| Crystal | Space group | Case | Method | Remark | Result |
|---|---|---|---|---|---|
| reaction Hf(N(CH3)2)(Cp)* → Hf(Cp)* + N(CH3)2* on Hf/N-terminated HfN(100) | - | - | r2SCAN+rVV10//rev-vdW-DF2 | this method puts whole depositions too far uphill | reaction energy E_rxn, non-interacting separate adsorbates 1.08 eV |
| gas-phase silylation Rh(MeCp)(chd) + SiH4 → Rh(SiH3)(chd) + MeCpH | - | MeCpH: 1-methylcyclopentadiene, chd: 1,3-cyclohexadiene | transition-state theory with Eckart tunneling on ωB97M-V//ωB97X-D3(BJ) | not checked against measurements; part of the path wasn't followed, so the barrier may be higher; a far lower saddle may exist; another path may be far faster | log10(k∞/k_coll) at 100 °C -23.9; log10(k∞/k_coll) at 200 °C -18.7; log10(k∞/k_coll) at 300 °C -16.0; log10(k∞/k_coll) at 400 °C -14.1 |
| solid Zr(C16H29Si)(C7H7) (C16H29Si has SMILES Cc1c(C(C)C)c(C(C)C)c(C)[c-]1[Si](C)(C)C, C7H7 has SMILES C1=CC=C[CH-]C=C1) | - | molecular crystal, space group Cmce, 4 formula units per primitive cell | PBE0-D4//rev-vdW-DF2 | the same calculation in rev-vdW-DF2 missed its lab check on differences between like compounds | ΔE_sub (static, no vibrations) 112.8 kJ/mol; ΔH_sub(298 K) estimated as ΔE_static − 2RT 107.9 kJ/mol; D4 dispersion contribution to the static sublimation energy 135.8 kJ/mol |
| WF6 precursor or reactant on an unpassivated monoclinic WO3(001) surface | - | intact molecule, surface coverage 0.92 nm^-2 | HSE06-D3//r2SCAN+rVV10 | not checked against measurements | electronic adsorption energy ΔE_ads, exothermic negative -0.67 eV |
| Hf2 Si1 | #140 | C on Si's site near Si on Hf's site | RPBE | not checked against measurements | defect formation energy relative to the lowest-energy C site at the Hf-rich limit where a native defect becomes spontaneous 5.70 eV; defect formation energy relative to the lowest-energy C site at the Si-rich limit where a native defect becomes spontaneous 1.96 eV; formation energy relative to the most stable C site, at the midpoint of the chemical potential range 2.97 eV |
| hydroxylated m-HfO2(-111) surface with terminal OH, bridging OH and H2O coverages of 2.3, 2.3 and 2.3 nm⁻² | - | surface O atom (bonded to 2 Hf, and to C of the adsorbate; 1.0 Å below the adsorbate-free surface's top heavy atom) beside intact adsorbed hexafluoroacetylacetone (enol), surface coverage 0.76 nm⁻² | r2SCAN on r2SCAN+rVV10 geometries | at best metastable, as a reacted form is lower; a bond of the surface opens | ground-state QTAIM charge of O -1.26 e; Bader charge of O with the core hole (hole charge included) -0.74 e |
| O vacancy binding two H atoms in amorphous Ga-Zn-O (Ga:Zn = 1:5) | - | - | HSE06 (relaxed in HSE06) | a learned potential made the glass; not checked against measurements; the RPA puts such levels lower in energy | site-to-site standard deviation of the +2/0 thermodynamic transition level 0.32 eV; std. dev. of ε(+2/0) across sites, each charge state taken after any hop to lower energy 0.32 eV |
| adsorbate-free ZrN(100) | - | ordered monolayer of the phosphonic acid C6H7O3P (R-PO(OH)2 → RPO3H* + ½ H2, R = phenyl), 3.18 molecules/nm², 1 per cell | rev-vdW-DF2 | this kind of calculation missed its lab check; such changes were mostly too negative | work function change upon coating 0.01 eV |
| gas-phase dissociation PMe2(tBu) → PMe2 + tBu | - | - | PBE0-D3(BJ)//ωB97X-D3(BJ) | not checked against measurements | dissociation energy at 0 K 2.60 eV |
| Ga2O3 in the amorphous state | - | Ga atom (neighbours O at 1.89, 1.90 and 1.93 Å; nearest metal Ga at 2.99 Å; 2.29 Å from the defect) with the most spin in its sphere at an O vacancy holding one H (charge 0; as H on metal; the missing O was bonded to 4 Ga; nearest metals Ga at 1.7 Å, Ga at 2.2 Å, Ga at 2.2 Å, Ga at 2.3 Å and Ga at 3.4 Å) | r²SCAN | a learned potential made the glass; this form is never the stable one in HSE06 | local s spin magnetization inside the PAW sphere 0.242 electrons; on-site p spin magnetisation within the PAW radius 0.121 electrons; d-projected spin population within the atomic PAW sphere -0.006 electrons |
| the aqueous cleavage of the Si-N bond of Si(NH2)2(OH)-NHSiH3 (a cluster model of silicon nitride) by HF | - | 2 further explicit waters, etchant at 1 mol/L, associative path | ωB97M-V/C-PCM//B3LYP-D4 | this method missed its lab check; the change with temperature is unreliable; probably overstates the barrier, as another protonated group would leave first; a deeper minimum may come first, from which it would be higher; ωB97M-V's Si-N barriers are far below those from measured etch rates | log₁₀(k_TST/s⁻¹) per bond (80 °C, [etchant] = 1 M) 4.0 |
| amorphous In-Ga-Zn-O (In:Ga:Zn = 1:3:2) | - | O atom (bonded to 1 In, 1 Ga and 1 Zn; 3.42 Å from the defect) at an O vacancy with one H 3.8 Å away (charge -1; as H on metal; the missing O was bonded to 3 Ga; the metals nearest to the vacant site are Ga at 1.4 Å, In at 2.1 Å, Zn at 2.4 Å, Ga at 3.3 Å and Ga at 3.4 Å) | r²SCAN | such values missed their lab check; a learned potential made the glass; metals trap two of the electrons, and in HSE06 such forms are almost never as stable as charge +1 | ¹⁷O C_Q 4.15 MHz; quadrupolar asymmetry 0.25 |
| Pca2₁ ZrO2 with 12.5% Ce on the cation sites | - | on a (111) polar-phase template at -2% epitaxial strain, in its own energetically favored orientation, one Zr28Ce4O64 quasirandom configuration | LDA | not checked against measurements | energy difference from the polar Pca2_1 film, E − E_film(Pca2_1) -0.4 meV per formula unit |
| wurtzite AlN | - | missing Al atom adjacent to a Ca atom occupying an Al lattice site, μ_tot(q = +1) = 1 μB, μ_tot(q = 0) = 0 μB | HSE | the same atoms are lower as another defect | (+1/0) charge transition level above the VBM 1.37 eV; (+1/0) charge transition level below the CBM 4.22 eV |
| α-quartz SiO2 | P3221 | S on O's site next to a vacancy of Si, charge +1, spin 1/2, about C1 symmetry, nucleus: O with 1 S at 1.57 Å and 1 Si at 1.66 Å, 1.57 Å from the atom with the most spin | DD-PBE0 on HSE06 geometries | this charge is never the stable one | isotropic hyperfine interaction with the oxygen-17 nucleus -1.56 MHz; anisotropic ¹⁷O hyperfine coupling constant b (A∥ = a + 2b) -10.8 MHz; nuclear quadrupole coupling constant of ¹⁷O -9.26 MHz; Voronoi spin population of the atom 0.056 electrons |
| Li_i in amorphous Ta4N | - | initial guess: largest voids, structure relaxed, mean across sites | PBEsol on r2SCAN geometries | the same calculation in r2SCAN missed its lab check; a learned potential made the glass; other atoms move most in some hops; single hops understate the barrier to diffusion | lowest single-hop migration barrier 1.91 eV; E_sol at the saddle point of the easiest hop, referenced to bulk Li 2.21 eV |
| amorphous indium gallium oxide with an atomic In:Ga ratio of 1:2 | - | O atom (bonded to 3 Ga; 2.64 Å from the defect) at an O vacancy (charge 0; the missing O was bonded to 2 In and 2 Ga; nearest metals Ga at 1.5 Å, In at 1.8 Å, In at 2.2 Å, Ga at 2.5 Å and Ga at 3.7 Å) | LAK on r2SCAN geometries | such values missed their lab check; a learned potential made the glass | ¹⁷O C_Q 5.20 MHz |
| amorphous gallium zinc oxide with an atomic Ga:Zn ratio of 2:1 | - | O atom (bonded to 3 Ga at 1.86 to 1.87 Å), pristine, quenched model 3 | LAK on r2SCAN geometries | such values missed their lab check; a learned potential made the glass | ¹⁷O C_Q 4.65 MHz |
| the reaction CH3CH(CH3)OH* → CH3CH(CH3)O* + H* on Ru(0001) precovered with 9.8 CO per nm² | - | 1.02 nm² cell | harmonic transition-state theory on r2SCAN+rVV10//rev-vdW-DF2 | the same calculation in rev-vdW-DF2 missed its lab check on clean surfaces' barriers; the barrier may be too high, as the path starts above the reactants' lowest state; may be too fast, as any rise to the separated fragments isn't counted | log10 of the forward rate coefficient in s⁻¹ at 200 °C 3.6; log10 of the forward rate coefficient in s⁻¹ at 300 °C 5.2; log10 of the forward rate coefficient in s⁻¹ at 400 °C 6.3 |
| 4H-SiC | - | missing Si atom adjacent to a C antisite on the Si site, at the h site of Si and the k site of Si, spin moment 3 μB in charge state -1 and 2 μB in charge state -2 | r²SCAN | the spin is unsure; such values missed their lab check | relaxation energy in charge state -1, from the equilibrium geometry of charge state -2 0.28 eV; SHR in charge state -1, from the geometry of charge state -2 3.7; ħω_eff, charge state q = -1, along the -1/-2 configuration coordinate 63 meV; relaxation energy in charge state -2, from the equilibrium geometry of charge state -1 0.27 eV; SHR in charge state -2, from the geometry of charge state -1 3.5; ħω_eff, charge state q = -2, along the -1/-2 configuration coordinate 66 meV |
| interfacial diffusion of O at the Rh(111)/β-Si3N4(0001) coincidence interface | - | periodic interface cell with 25:3 surface cells, 30° between the lattices, Si3N4 strain 2% × 2% | RPBE | the same calculation in r2SCAN missed its lab check; an idealized interface; metastable, as the host can rebuild around the defect | energy of O in the interstitial position above its ground-state configuration there 0.26 eV |
| BN | F-43m | interstitial N, charge 0, D2 but nearly D2d symmetry, local vibrational mode: the highest of 2, mainly a stretch of N-N | PBEsol at r2SCAN's lattice | - | harmonic vibrational wavenumber 1686 cm⁻¹ |
| gas-phase ligand-exchange reaction InCl3 + SiH(CH3)3 → InHCl2 + SiCl(CH3)3 | - | - | transition-state theory with Eckart tunneling on PW6B95-D3(BJ)//ωB97X-D3(BJ) | not checked against measurements | log10 rate constant (cm3 molecule-1 s-1, 100 °C, high-P limit) -21.4; log10 rate constant (cm3 molecule-1 s-1, 200 °C, high-P limit) -19.9; log10 rate constant (cm3 molecule-1 s-1, 300 °C, high-P limit) -19.0; log10 rate constant (cm3 molecule-1 s-1, 400 °C, high-P limit) -18.3 |
| (Mg, Ti)-codoped w-GaN with Mg on 8.33% and Ti on 8.33% of cation sites | - | (0001) epitaxial film, biaxial strain of 0%, alloy modelled by one Ga40Mg4Ti4N48 SQS, spatially uniform P reversal passing through hexagonal BN-like layers | GGA-PBEsol | the same calculation in r2SCAN+rVV10 missed its lab check; real films switch at far lower fields | ideal coercive field from the steepest point of the switching energy profile, forward 34.2 MV/cm; intrinsic coercive field from the maximum slope of the switching path, backward 32.6 MV/cm |
| clean (111) surface of platinum | - | Cl atom (bonded to 3 Pt of the surface; one of 2 alike) of the adsorbed product of the step WCl4* → WCl3* + Cl* (earlier: WCl5 dissociates at its bond to Cl), surface coverage 0.94 nm⁻² | r2SCAN ΔSCF on r2SCAN+rVV10 geometries | its lab check passed, but had no case like this; the program warned about the relaxation's electronic state; the product may have lower forms | EB(Cl 2p3/2) (EF = 0, calibrated to one experimental line) 198.30 eV |
| gas-phase oxidative addition RhCp + PH3 → RhH(PH2)Cp | - | - | CCSD(T)//ωB97X-D3(BJ) | the same calculation in ωB97M-V missed its lab check on transition metals' reaction enthalpies | molar reaction enthalpy ΔrH at T = 298 K -214.4 kJ/mol |
| polar orthorhombic ZrO2 (No. 29) with 3.12% of the anions replaced by N and 1.56% of the O sites vacant to balance charge | - | (001) orientation, +2% equibiaxial strain, Zr32O61N2 simulation cell, homogeneous P reversal via polar/spacer layer role exchange | HSE06 on r2SCAN+rVV10 geometries | - | calculated VBM–CBM gap (at the transition state) 3.96 eV |
| substitutional indium (In_Al) near the interface in an amorphous Al2O3-on-InGaZn4O7 stack, both layers amorphous | - | within a-Al2O3, 5.1 Å beyond interface 2, first shell of 5 O | HSE | one site in one model | total spin moment in charge state 0 0.00 μ_B; minimum bond length at the In atom (In–O bond), charge state 0 2.035 angstrom; Q(In) from IAO analysis, charge state 0 1.30 e |
| the reaction CH2C(O)CHC(CH)O* + O* → CHC(O)CHC(CH)O* + OH* on Ir(100) | - | - | harmonic transition-state theory on RPBE//rev-vdW-DF2 | - | base-10 logarithm of the per-site forward rate constant in s⁻¹ at 200 °C and unit coverages 1.0; base-10 logarithm of the per-site forward rate constant in s⁻¹ at 300 °C and unit coverages 3.1; base-10 logarithm of the per-site forward rate constant in s⁻¹ at 400 °C and unit coverages 4.6; log10 of the backward rate constant in site⁻¹ s⁻¹ at 300 °C and unit coverages 1.1 |
| zincblende Ge0.5Si0.5 | - | Sn atom occupying a Si lattice site, modeled as ordered, uncharged defect | r2SCAN + T-matrix | not checked against measurements; the real, disordered material conducts heat much less well | lowest resonant phonon-scattering frequency, sharp or broad, from the scattering phase shifts 2.3 THz |
| gaseous MoCl5(py)⁻ | - | triplet, anion of: pentachloro(pyridine)molybdenum | ωB97X-D3(BJ) | - | minimum Mo–Cl distance between central atom and ligand 2.278 angstrom; longest Mo(center)–Cl(ligand) distance 2.400 angstrom; Mo–N separation 2.293 angstrom; min ∠Cl-Mo-Cl 90 deg; largest chlorine–molybdenum–chlorine bond angle 176 deg; minimum bond angle θ(Cl–Mo–N) 80 deg |
| cleavage of the Si–O bond in Si(CH3)2(OH)-OSi(OH)3, a molecular model of low-k organosilicate glass, by aqueous HF + H3O⁺ | - | 3 extra explicit H2O, [preassociated etchant] = 1 M, direct route, no adduct | r2SCAN-D4/SMD//B3LYP-D4 | this method missed its lab check; the change with temperature is unreliable | log10 of the Eyring rate constant per bond (s⁻¹) at 80 °C and 1 M preassociated etchant 0.8 |